Simulation summary

Compound, Space group, System, Functional, Mean transverse strain [%]
Ta5NbN6, P-6, -2.4% uniaxial strain along [11-20], DFT (PBEsol), 0.656
ZnHgSSe, R3m, -3.6% uniaxial strain along [0001], DFT (PBEsol), 1.306
Ti4GaC2Bi, P-6m2, -0.75% uniaxial strain along [0001], DFT (PBE), 0.122
SnCdS3, R3m, -1.5% uniaxial strain along [1-100], PBE+D3(BJ), 0.652
Cr2WTiC2, P4mm, -1.5% uniaxial strain along [110], DFT (PBEsol), 0.301
ordered InP0.2As0.8, I-4m2, +3% uniaxial strain along [110], DFT (r2SCAN), -1.014
delta-SnAu, P6_3/mmc, +1% uniaxial strain along [1-100], DFT (PBE), -0.455
Ni2CoFe2, I4mm, -2.4% uniaxial strain along [001], DFT (PBEsol), 0.872
CdMgSSe, R3m, -1.2% uniaxial strain along [0001], DFT (PBEsol), 0.366
Sn4GeS5Se5, P3m1, -1% uniaxial strain along [11-20], PBE+D3(BJ), 0.366
Cd5S2SeTe2, I-4m2, -2.4% uniaxial strain along [001], DFT (PBE), 0.958
ordered InSb0.8As0.2, R3m, -1.5% uniaxial strain along [0001], DFT (PBEsol), 0.371
ordered Sn0.5Ge0.5, P3m1, -1.2% uniaxial strain along [0001], DFT (PBEsol), 0.291
Au3Pd2Cu2Al2, P3m1, +0.75% uniaxial strain along [0001], DFT (PBEsol), -0.226
Bi3Ni4Sb, P-6m2, -1.5% uniaxial strain along [1-100], DFT (PBEsol), 0.535
PbGeSi14, P-42m, +0.8% uniaxial strain along [001], DFT (PBE), -0.218